{"formula": "C in GaN", "xc": "VASP (PBE+U)", "trap energy measured from the top of the valence band [eV]": 0.8810, "activation energy for hole capture [eV]": 0.205, "common logarithm of the hole capture coefficient C_h [cm³/s]": -6.81, "E_PL [eV]": 2.05}
{"formula": "LiPdIn₂", "sg": "Fm-3m, cubic", "xc": "r2SCAN+rVV10", "formation enthalpy [eV atom⁻¹]": -0.52}